Calculated properties

Os3As2 (osmium arsenide) in P-3m1, No. 164, +1.5% [0001]/[11-20] shear strain; HSE06; lowest zone-center optical phonon frequency (negative if imaginary) 81.14 1/cm